First-principles data

| Crystal | Symmetry | System | Method | Remark | Result | measured |
|---|---|---|---|---|---|---|
| β-TeO2 | Pbca | sheet, 2 layers | DFT-r2SCAN | - | E$_{vac}$ − E$_{VBM}$ 6.13 eV | - |
| tantalum(V) oxide (Ta$_{2}$O$_{5}$) | Cmmm, No. 65 | (110) face, 3.7 Å thick film | DFT-PBE | - | electron affinity χ 3.96 eV | Ta2O5 (phase not stated): electron affinity = 3.3 eV |
| magnesium chromite (MgCr$_{2}$O$_{4}$) | I4$_{1}$/amd, No. 141 | neutral magnesium-site vacancy, 28-atom simulation cell | DFT-PBEsol | - | total magnetic moment per cell 0.000 μB; max. atomic spin moment m$_{s}$ 2.171 μB | - |
| 2H-copper scandium oxide | - | (11-20) face, 6.4 Å thick film | DFT-PBEsol | - | E$_{vac}$ − E$_{VBM}$ 4.43 eV | - |
| MgZnF$_{4}$ | Cmmm, No. 65 | - | DFT-PBE | - | heat of formation -2.91 eV/atom | - |
| FeB-type YNi | - | - | DFT-r2SCAN | - | DOS within ~0.2 eV of E$_{F}$ 0.686 states/eV per atom | - |
| MgHfTiO5 | C2/m | (001) surface, 10.1 Å film | DFT-r2SCAN | - | theoretical direct gap E$_{g}$,dir 2.414 eV | - |
| α-gallia | R-3c, No. 167 | (0001) face, 9.1 Å thick film | DFT-PBE | - | electron affinity χ 4.19 eV | Ga2O3 (C2/m): electron affinity = 4 eV (approximate) |
| beta-BiI | C2/m | Te substituting for I (site 2 of 2), 1 in 12 | r2SCAN+D3(BJ) | doubtful: the moment doesn't fit the electron count, so bands are partly filled on this k-mesh | total magnetic moment per cell 0.500 μB; max. atomic spin moment m$_{s}$ 0.174 μB | - |
| D019 Mg$_{3}$Cd | - | - | LDA (VWN) | - | DOS within ~0.2 eV of E$_{F}$ 0.340 states/eV per atom | - |
| Al$_{13}$Os$_{4}$ | P-1, No. 2 | neutral aluminum-site vacancy (site 4 of 7), in the osmium-rich limit, using a cell of 34 atoms | AM05 | doubtful: it includes the strain energy of another functional's geometry | formation enthalpy 1.17 eV | - |
| rock-salt indium(III) nitride | Fm-3m, No. 225 | (110) face, 16.5 Å thick film | DFT-r2SCAN | - | vacuum work function 4.55 eV | - |
| InGaAlAs3 | P3m1 | (11-20) surface, 10.3 Å film | DFT-PBEsol | - | average nearest-neighbor distance ⟨d$_{NN}$⟩ 2.477 Å; extent of the slab's atomic coordinates along the surface normal 9.115 Å; minimum nearest-neighbour distance 2.430 Å | - |
| HfPtGe$_{2}$ | Pmn2$_{1}$, No. 31 | - | DFT-PBEsol | - | DOS within ~0.2 eV of E$_{F}$ 0.390 states/eV per atom | - |
| TaNbN2 | P-6m2 | - | DFT-PBEsol | - | lowest optical phonon frequency at Γ (imaginary shown as negative) 150.8 cm-1 | - |
| Nb$_{2}$AsP | Imm2, No. 44 | (010) face, 5.1 Å thick film | PET-OMat-S (machine-learned potential) | - | surface formation energy 2.36 J m-2 | - |
| WMoSe$_{4}$ | C2/m, No. 12 | atomically thin sheet, 1L nanosheet | PBE+D3(BJ) | - | heat of formation -0.51 eV/atom | - |
| Sr$_{5}$Al$_{9}$ | R-3m, No. 166 | - | DFT-PBE | - | DOS within ~0.4 eV of E$_{F}$ 0.456 states/eV per atom | - |
| chalcopyrite cadmium germanium arsenide | I-42d, No. 122 | (110) face, 8.4 Å thick film | DFT-r2SCAN | - | electron affinity χ 4.40 eV | - |
| TaNb$_{2}$AlCN$_{3}$ | Pmm2, No. 25 | - | DFT-r2SCAN | - | heat of formation -0.95 eV/atom | - |
| Sc$_{2}$PdCdZn$_{2}$ | Amm2, No. 38 | - | PET-OMAD-S (machine-learned potential) | - | bulk modulus B 99 GPa | - |
| PbSb2O6-type calcium metaantimonate | - | - | revTPSS | - | theoretical direct gap E$_{g}$,dir 3.382 eV | - |
| Ga$_{2}$Al$_{2}$N$_{3}$P | P3m1, No. 156 | neutral phosphorus-site vacancy, 32-atom simulation cell | DFT-PBEsol | - | average outward breathing displacement of the defect's nearest neighbours -0.151 Å; largest host-atom relaxation distance 0.335 Å | - |
| indium monosulfide (InS) | P6$_{3}$/mmc, No. 194 | atomically thin sheet, 2 ML | PBE+D3(BJ) | - | electron affinity χ 4.74 eV | - |